{"formula": "Pb₃ZrTi₂O₉", "sg": "Cmmm", "case": "external pressure of 4 GPa", "xc": "r2SCAN+rVV10", "direction-averaged hole mass m_h (harmonic mean) [m0]": 0.476}
{"formula": "HfRhSi", "sg": "P6̄2m", "xc": "SevenNet-0 (machine-learned potential)", "K_0 [GPa]": 181}
{"formula": "ZrS₂", "case": "2D form", "xc": "HSE06@PBE", "computed minimum direct band gap [eV]": 2.896}
{"formula": "InGaAl₂N₄", "sg": "P3m1", "xc": "PET-OMat-S (machine-learned potential)", "heat of formation [eV/atom]": -0.8}
{"formula": "rock-salt HfN", "sg": "Fm-3m", "xc": "GGA-PBE", "average DOS within approximately ±0.2 eV of the Fermi level [states/eV per atom]": 0.303, "mean Fermi speed [10⁵ m/s]": 10.96}
{"formula": "ordered Mg₀.₈Zn₀.₂O", "sg": "I4/m", "xc": "rigid-ion Morse (force field)", "elastic stiffness constant C44 [GPa]": 108.5, "Voigt-Reuss-Hill Poisson ratio ν_VRH": 0.251, "polycrystalline longitudinal sound velocity [km s⁻¹]": 8.519, "v_t (polycrystal) [km s⁻¹]": 4.915, "elastic Debye temperature θ_D [K]": 769.0}
{"formula": "C2Ge5Si5", "sg": "P3m1", "xc": "r²SCAN", "average DOS within approximately ±0.4 eV of the Fermi level [states/eV per atom]": 0.086}
{"formula": "In2Al4PAs5", "sg": "Cm", "xc": "GGA-PBEsol", "heat of formation [eV/atom]": -0.4}